Compound, Space group, Case, Theory, Remark, Calculated E_g [eV], experiment
monoclinic GeS2, "P2_1/c, no. 14", -, HSE, -, 3.16, GeS2 (amorphous): optical gap 3.15 eV
triclinic Sc7W12MoO48, "P1, no. 1", -, HSE, -, 2.75, -
Y2TiN, Immm, -, r²SCAN, -, 0.00, -
Ag8Sn3WTe4S8, Cm, -, HSE, -, 0.52, -
hexagonal Tb6FeBi2, "P-62m, no. 189", -, r2SCAN+rVV10, 4f levels left out, 0.00, -
Ca2BiO2(AsO4), Cmc21, -, HSE, -, 4.53, -
Ba2NdAlO5, P21, -, HSE, 4f levels left out, 5.37, -
ZrO2, P42/nmc, start: r²SCAN, GW (G0W0 from r2SCAN), -, 6.06, band gap 5.8 eV (tetragonal)